Computed values

Q: What does rVV10 give for triclinic LiS8 [#2] (at a pressure of 1.5 GPa) (remark: without LO-TO splitting)?
A: The highest zone-center phonon frequency is 672 cm⁻¹.

Q: What does r²SCAN give for Na3MoO3F3 [R3] (-4.5% biaxial strain in the (0001) plane) (remark: without LO-TO splitting)?
A: The highest zone-center phonon frequency is 939 cm⁻¹.

Q: What does r²SCAN give for CuAgHgSnS4 [I-4]?
A: The volume is 22.9 Å³ per atom.

Task: estimate the r²SCAN result for orthorhombic Pb3S4 [#55].
Answer: formation energy -0.46 eV per atom

Task: estimate the optPBE-vdW result for tetragonal La2PSe [#123].
Answer: volume 28.3 Å³ per atom

Task: estimate the vdW-DF3-opt2 result for rhombohedral ordered Sn0.25Ge0.75 [#160] (+1% (0001) biaxial strain).
Answer: density of states within about 0.2 eV of the Fermi level 0.084 states/eV per atom

Task: estimate the MACE-MPA-0 (machine-learned potential) result for tetragonal Cd2SnPbSb4 [#82].
Answer: bulk modulus 39 GPa

Task: estimate the GGA-PBEsol result for La3In2Ga [P-3m1] (+1.5% uniaxial strain along [11-20], other dimensions held).
Answer: lowest optical phonon at the zone centre (negative if imaginary) 59.11 cm⁻¹

Task: estimate the rVV10 result for monoclinic InGaSe2I2 [#8].
Answer: computed band gap 0.71 eV

Q: What does HSE give for Cd6MgS7 [R3m]?
A: The computed band gap is 2.33 eV.

Q: What does HSE give for L10 NiPd?
A: The density of states within about 0.2 eV of the Fermi level is 0.375 states/eV per atom, the spin polarisation near the Fermi level is -51.60 %, the elastic constant C11 is 252.0 GPa, the elastic constant C12 is 61.39 GPa, the elastic constant C13 is 139.4 GPa and the elastic constant C33 is 210.5 GPa.

Q: What does MACE-MPA-0 (machine-learned potential) give for TaNb4N5 [Amm2]?
A: The formation energy is -1.09 eV per atom.

Q: What does evGW0@r²SCAN give for tetragonal B3As2Sb [#119] (-1% (001) biaxial strain)?
A: The computed band gap is 1.43 eV.

Q: What does GGA-PBEsol give for cubic CsLiSeO4 [#216]?
A: The mean electron effective mass is 0.68 electron masses.

Task: estimate the HSE result for hexagonal CsCdSb [#194].
Answer: computed smallest direct gap 0.633 eV

Task: estimate the HSE result for rhombohedral Na2CaGeCl6 [#146] (at a pressure of 0.5 GPa).
Answer: computed smallest direct gap 5.067 eV